Computed values

With r2SCAN, we obtain for the Ni-Pd-Zn compound Ni₂Pd₈Zn [C2/m, #12] an EFG tensor eigenvalue Vzz for Ni of 2.69 ×10²¹ V/m², a Ni-site field-gradient asymmetry parameter of 0.95, a magnitude of e²qQ/h at the Ni site of 10.5 MHz, a highest zero-field quadrupole resonance frequency of the Ni nuclei of 6.02 MHz, an EFG tensor eigenvalue Vzz for Zn of -1.07 ×10²¹ V/m² and a Zn-site field-gradient asymmetry parameter of 0.33.
With r2SCAN+U, we obtain for SrCaFeNbO6 [F-43m] an EFG tensor eigenvalue Vzz for Sr of 0.00 ×10²¹ V/m², an EFG tensor eigenvalue Vzz for Ca of 0.00 ×10²¹ V/m², an EFG tensor eigenvalue Vzz for Fe of 0.00 ×10²¹ V/m², an EFG tensor eigenvalue Vzz for Nb of -0.114 ×10²¹ V/m², a Nb-site field-gradient asymmetry parameter of 0.00 and a magnitude of e²qQ/h at the Nb site of 0.881 MHz.
With r2SCAN+rVV10, we obtain for C₆H₁₆N₂O₇P₂Zn [P1̄, #2] an EFG tensor eigenvalue Vzz for Zn of -1.11 ×10²¹ V/m², a Zn-site field-gradient asymmetry parameter of 0.86, a magnitude of e²qQ/h at the Zn site of 3.26 MHz and a highest zero-field quadrupole resonance frequency of the Zn nuclei of 0.883 MHz.
With r2SCAN, we obtain for the Y-Pt-Zn-Ga compound YPtZn₂Ga [Imm2, #44] an EFG tensor eigenvalue Vzz for Y of 8.44 ×10²¹ V/m², an Y-site field-gradient asymmetry parameter of 0.06, an EFG tensor eigenvalue Vzz for Ga of -3.81 ×10²¹ V/m², a Ga-site field-gradient asymmetry parameter of 0.05, a magnitude of e²qQ/h at the Ga site of 15.7 MHz and a highest zero-field quadrupole resonance frequency of the Ga nuclei of 7.88 MHz.
With r2SCAN+rVV10, we obtain for Bi₃Te₂Se₂ [C2/m, #12] an EFG tensor eigenvalue Vzz for Te of -14.9 ×10²¹ V/m², a Te-site field-gradient asymmetry parameter of 0.60, an EFG tensor eigenvalue Vzz for Se of 7.75 ×10²¹ V/m² and a Se-site field-gradient asymmetry parameter of 0.05.
Calculations on the Y-Sc-Ag compound YScAg₄ [P4/mmm, #123] with r2SCAN yield an EFG tensor eigenvalue Vzz for Y of 0.94 ×10²¹ V/m², an Y-site field-gradient asymmetry parameter of 0.00, an EFG tensor eigenvalue Vzz for Sc of 0.40 ×10²¹ V/m², a Sc-site field-gradient asymmetry parameter of 0.00, a magnitude of e²qQ/h at the Sc site of 2.14 MHz and a highest zero-field quadrupole resonance frequency of the Sc nuclei of 0.459 MHz.
With r2SCAN, we obtain for yttrium silver silicide (Y₅AgSi₂) [I4/mcm, #140] an EFG tensor eigenvalue Vzz for Ag of -6.06 ×10²¹ V/m², an Ag-site field-gradient asymmetry parameter of 0.00, an EFG tensor eigenvalue Vzz for Si of 2.77 ×10²¹ V/m² and a Si-site field-gradient asymmetry parameter of 0.48.
With r2SCAN+rVV10, we obtain for the Zr-Bi compound ZrBi₂ [I4/mcm, #140] an EFG tensor eigenvalue Vzz for Zr of -4.16 ×10²¹ V/m², a Zr-site field-gradient asymmetry parameter of 0.00, a magnitude of e²qQ/h at the Zr site of 17.7 MHz, a highest zero-field quadrupole resonance frequency of the Zr nuclei of 5.31 MHz, an EFG tensor eigenvalue Vzz for Bi of -48.0 ×10²¹ V/m² and a Bi-site field-gradient asymmetry parameter of 0.64.
With r2SCAN, we obtain for lithium beryllium aluminum selenide (LiBe₂AlSe₄) [I4̄2m, #121] an EFG tensor eigenvalue Vzz for Li of -0.025 ×10²¹ V/m², a Li-site field-gradient asymmetry parameter of 0.00, a magnitude of e²qQ/h at the Li site of 0.024 MHz, a highest zero-field quadrupole resonance frequency of the Li nuclei of 0.012 MHz, an EFG tensor eigenvalue Vzz for Be of 0.098 ×10²¹ V/m² and a Be-site field-gradient asymmetry parameter of 0.00.
With r2SCAN+rVV10, we obtain for barium silver selenide (BaAg₂Se₂) [P3̄m1, #164] an EFG tensor eigenvalue Vzz for Se of -0.66 ×10²¹ V/m² and a Se-site field-gradient asymmetry parameter of 0.00.
Calculations on the Zr-Ta-Al compound ZrTaAl₄ [F4̄3m, #216] with r2SCAN yield an EFG tensor eigenvalue Vzz for Zr of 0.00 ×10²¹ V/m², an EFG tensor eigenvalue Vzz for Ta of 0.00 ×10²¹ V/m², an EFG tensor eigenvalue Vzz for Al of 0.28 ×10²¹ V/m², an Al-site field-gradient asymmetry parameter of 0.00, a magnitude of e²qQ/h at the Al site of 0.977 MHz and a highest zero-field quadrupole resonance frequency of the Al nuclei of 0.293 MHz.
Calculations on barium bismuth uranium selenide (Ba₂BiUSe₆) [P2₁/c, #14] with r2SCAN+rVV10 yield an EFG tensor eigenvalue Vzz for Ba of -4.50 ×10²¹ V/m², a Ba-site field-gradient asymmetry parameter of 0.25, a magnitude of e²qQ/h at the Ba site of 25.7 MHz, a highest zero-field quadrupole resonance frequency of the Ba nuclei of 13.0 MHz, an EFG tensor eigenvalue Vzz for Bi of 4.98 ×10²¹ V/m² and a Bi-site field-gradient asymmetry parameter of 0.63.
Calculations on SrK₈Po₆ [I4̄2m, #121] with r2SCAN+rVV10 yield an EFG tensor eigenvalue Vzz for K of 0.67 ×10²¹ V/m², a K-site field-gradient asymmetry parameter of 0.71, a magnitude of e²qQ/h at the K site of 0.977 MHz, a highest zero-field quadrupole resonance frequency of the K nuclei of 0.528 MHz, an EFG tensor eigenvalue Vzz for Sr of 5.03 ×10²¹ V/m² and a Sr-site field-gradient asymmetry parameter of 0.00.
Calculations on Cs₃VO₁₀S₂ [P2/c, #13] with r2SCAN yield an EFG tensor eigenvalue Vzz for V of 5.21 ×10²¹ V/m², a V-site field-gradient asymmetry parameter of 0.69, a magnitude of e²qQ/h at the V site of 6.55 MHz and a highest zero-field quadrupole resonance frequency of the V nuclei of 1.33 MHz.
With r2SCAN, we obtain for the Ti-W-Pd compound Ti₂WPd [P4/mmm, #123] an EFG tensor eigenvalue Vzz for Pd of -8.79 ×10²¹ V/m², a Pd-site field-gradient asymmetry parameter of 0.00, a magnitude of e²qQ/h at the Pd site of 140 MHz and a highest zero-field quadrupole resonance frequency of the Pd nuclei of 42.1 MHz.
With r2SCAN, we obtain for Al₂PtCoFe₂Ti₂ [P4̄m2, #115] an EFG tensor eigenvalue Vzz for Ti of 0.60 ×10²¹ V/m², a Ti-site field-gradient asymmetry parameter of 0.57, a magnitude of e²qQ/h at the Ti site of 3.58 MHz, a highest zero-field quadrupole resonance frequency of the Ti nuclei of 0.741 MHz, an EFG tensor eigenvalue Vzz for Co of 1.09 ×10²¹ V/m² and a Co-site field-gradient asymmetry parameter of 0.65.
Calculations on strontium magnesium platinum oxide (Sr₃MgPtO₆) [R3̄c, #167] with r2SCAN yield an EFG tensor eigenvalue Vzz for Sr of 3.91 ×10²¹ V/m², a Sr-site field-gradient asymmetry parameter of 0.15, a magnitude of e²qQ/h at the Sr site of 28.9 MHz, a highest zero-field quadrupole resonance frequency of the Sr nuclei of 4.80 MHz, an EFG tensor eigenvalue Vzz for Mg of -1.17 ×10²¹ V/m² and a Mg-site field-gradient asymmetry parameter of 0.00.
With r2SCAN, we obtain for titanium nickel silicide (Ti₄NiSi₄) [Pnma, #62] an EFG tensor eigenvalue Vzz for Ni of -2.53 ×10²¹ V/m², a Ni-site field-gradient asymmetry parameter of 0.38, a magnitude of e²qQ/h at the Ni site of 9.91 MHz and a highest zero-field quadrupole resonance frequency of the Ni nuclei of 5.07 MHz.
Calculations on the Zr-Au-Al compound ZrAu₆Al₂ [P3̄m1, #164] with r2SCAN yield an EFG tensor eigenvalue Vzz for Zr of -6.12 ×10²¹ V/m², a Zr-site field-gradient asymmetry parameter of 0.00, a magnitude of e²qQ/h at the Zr site of 26.0 MHz, a highest zero-field quadrupole resonance frequency of the Zr nuclei of 7.81 MHz, an EFG tensor eigenvalue Vzz for Al of 1.62 ×10²¹ V/m² and an Al-site field-gradient asymmetry parameter of 0.00.
Calculations on Fe6NiIr [P4/mmm] with r2SCAN yield an EFG tensor eigenvalue Vzz for Ni of 1.18 ×10²¹ V/m², a Ni-site field-gradient asymmetry parameter of 0.00, a magnitude of e²qQ/h at the Ni site of 4.61 MHz and a highest zero-field quadrupole resonance frequency of the Ni nuclei of 2.31 MHz.
Calculations on calcium silver silicide (Ca₃Ag₄Si₂) [C2/m, #12] with r2SCAN yield an EFG tensor eigenvalue Vzz for Si of 2.10 ×10²¹ V/m² and a Si-site field-gradient asymmetry parameter of 0.27.
With r2SCAN, we obtain for the Hf-Zr-Fe-Ga compound Hf₃Zr₃FeGa₂ [P6̄2m, #189] an EFG tensor eigenvalue Vzz for Hf of 3.03 ×10²¹ V/m², a Hf-site field-gradient asymmetry parameter of 0.33, a magnitude of e²qQ/h at the Hf site of 247 MHz, a highest zero-field quadrupole resonance frequency of the Hf nuclei of 52.4 MHz, an EFG tensor eigenvalue Vzz for Zr of -7.57 ×10²¹ V/m² and a Zr-site field-gradient asymmetry parameter of 0.36.
Calculations on the Ti-Ta-Nb compound TiTaNb₂ [P4/mmm, #123] with r2SCAN yield an EFG tensor eigenvalue Vzz for Ti of 0.10 ×10²¹ V/m², a Ti-site field-gradient asymmetry parameter of 0.00, a magnitude of e²qQ/h at the Ti site of 0.571 MHz, a highest zero-field quadrupole resonance frequency of the Ti nuclei of 0.122 MHz, an EFG tensor eigenvalue Vzz for Ta of 2.23 ×10²¹ V/m² and a Ta-site field-gradient asymmetry parameter of 0.00.
With r2SCAN, we obtain for manganese rhodium gallium germanide (Mn₂Rh₄GaGe) [R3̄m, #166] an EFG tensor eigenvalue Vzz for Mn of 0.12 ×10²¹ V/m², a Mn-site field-gradient asymmetry parameter of 0.00, a magnitude of e²qQ/h at the Mn site of 0.954 MHz, a highest zero-field quadrupole resonance frequency of the Mn nuclei of 0.286 MHz, an EFG tensor eigenvalue Vzz for Ga of 0.12 ×10²¹ V/m² and a Ga-site field-gradient asymmetry parameter of 0.00.
With r2SCAN, we obtain for the Ba-Pt-In compound Ba₃Pt₇In₂ [R3̄m, #166] an EFG tensor eigenvalue Vzz for In of -14.7 ×10²¹ V/m², an In-site field-gradient asymmetry parameter of 0.00, a magnitude of e²qQ/h at the In site of 274 MHz and a highest zero-field quadrupole resonance frequency of the In nuclei of 45.6 MHz.
Calculations on rubidium indium plutonium chloride (Rb₂InPuCl₆) [P2₁/c, #14] with r2SCAN+U yield an EFG tensor eigenvalue Vzz for Rb of -1.73 ×10²¹ V/m², a Rb-site field-gradient asymmetry parameter of 0.99, a magnitude of e²qQ/h at the Rb site of 5.57 MHz, a highest zero-field quadrupole resonance frequency of the Rb nuclei of 3.21 MHz, an EFG tensor eigenvalue Vzz for In of -1.23 ×10²¹ V/m² and an In-site field-gradient asymmetry parameter of 0.74.
With r2SCAN+U, we obtain for VSiF₆ [R3̄, #148] an EFG tensor eigenvalue Vzz for V of -0.26 ×10²¹ V/m², a V-site field-gradient asymmetry parameter of 0.00, a magnitude of e²qQ/h at the V site of 0.323 MHz, a highest zero-field quadrupole resonance frequency of the V nuclei of 0.069 MHz, an EFG tensor eigenvalue Vzz for Si of -0.121 ×10²¹ V/m² and a Si-site field-gradient asymmetry parameter of 0.00.
Calculations on barium chromium tantalum oxide (Ba₄CrTa₃O₁₂) [Im3̄m, #229] with r2SCAN+U yield an EFG tensor eigenvalue Vzz for Ba of -3.12 ×10²¹ V/m², a Ba-site field-gradient asymmetry parameter of 0.00, a magnitude of e²qQ/h at the Ba site of 17.8 MHz, a highest zero-field quadrupole resonance frequency of the Ba nuclei of 8.91 MHz, an EFG tensor eigenvalue Vzz for Cr of 0.00 ×10²¹ V/m² and an EFG tensor eigenvalue Vzz for Ta of -5.53 ×10²¹ V/m².
Calculations on Sr2GeO4 [Fddd] with r2SCAN yield an EFG tensor eigenvalue Vzz for Sr of -10.1 ×10²¹ V/m², a Sr-site field-gradient asymmetry parameter of 0.50, a magnitude of e²qQ/h at the Sr site of 74.5 MHz, a highest zero-field quadrupole resonance frequency of the Sr nuclei of 12.2 MHz, an EFG tensor eigenvalue Vzz for Ge of 4.98 ×10²¹ V/m² and a Ge-site field-gradient asymmetry parameter of 0.55.
Calculations on the Hf-V-Bi compound Hf₄VBi₂ [I4/mcm, #140] with r2SCAN yield an EFG tensor eigenvalue Vzz for Hf of 8.88 ×10²¹ V/m², a Hf-site field-gradient asymmetry parameter of 0.57, a magnitude of e²qQ/h at the Hf site of 723 MHz, a highest zero-field quadrupole resonance frequency of the Hf nuclei of 150 MHz, an EFG tensor eigenvalue Vzz for V of -2.19 ×10²¹ V/m² and a V-site field-gradient asymmetry parameter of 0.00.
Calculations on cesium lead neptunium oxide (Cs₄PbNp₃O₁₂) [Im3̄m, #229] with r2SCAN+U yield an EFG tensor eigenvalue Vzz for Cs of 8.76 ×10²¹ V/m², a Cs-site field-gradient asymmetry parameter of 0.00, a magnitude of e²qQ/h at the Cs site of 0.726 MHz, a highest zero-field quadrupole resonance frequency of the Cs nuclei of 0.156 MHz and an EFG tensor eigenvalue Vzz for Pb of 0.00 ×10²¹ V/m².
Calculations on Ti7P2S2 [Imm2] with r2SCAN yield an EFG tensor eigenvalue Vzz for S of -2.99 ×10²¹ V/m², a S-site field-gradient asymmetry parameter of 0.98, a magnitude of e²qQ/h at the S site of 5.03 MHz and a highest zero-field quadrupole resonance frequency of the S nuclei of 2.89 MHz.